Computed values

heterogenite (HCoO₂) [No. 166], neutral vacant cobalt site, 64-atom simulation cell, with respect to the elemental phases | r2SCAN+rVV10 (remark: doubtful: the cell's symmetry or starting geometry may have kept it from a lower structure) | defect formation energy: 5.0 eV
RbO8 [P4/mmm], neutral Li interstitial, 36-atom cell, Rb-rich | HSE06+D3(BJ) (remark: doubtful: it includes the strain energy of another functional's geometry) | defect formation energy: -1.8 eV
ordered Hf₀.₅Zr₁.₅VN₃ [No. 2], neutral vacant zirconium site (site 2 of 2), 24-atom simulation cell, with respect to the elemental phases | r²SCAN | defect formation energy: 1.7 eV
palladium nickel sulfide (Pd₃NiS₄) [No. 84], neutral vacant nickel site, 32-atom simulation cell, with respect to the elemental phases | GGA-PBEsol | defect formation energy: 2.3 eV
Hf₅C₃Sn₂ [No. 2], neutral tin on the hafnium site (site 2 of 3), 30-atom simulation cell, with respect to the elemental phases | r2SCAN+D3(BJ)+SOC (remark: doubtful: it includes the strain energy of another functional's geometry) | defect formation energy: 4.6 eV
intermetallic Cu₇Zn₂ [No. 189], neutral zinc on the copper site (13-fold site), 27-atom supercell, Zn-rich conditions | r²SCAN | defect formation energy: -0.1 eV
intermetallic Ti₂TaRu₆Al₃ [No. 164], neutral vacant ruthenium site (next to 4 Al and 4 Ti), 36-atom simulation cell, with respect to the elemental phases | r2SCAN-L (remark: doubtful: it includes the strain energy of another functional's geometry) | defect formation energy: 2.4 eV
barium lanthanum manganese sulfide (BaLaMn₂S₅) [No. 123], neutral vacant sulfur site (site 1 of 2), 36-atom simulation cell, with respect to the elemental phases | HSE (remark: not the ground state; doubtful: it includes the strain energy of another functional's geometry) | defect formation energy: 1.0 eV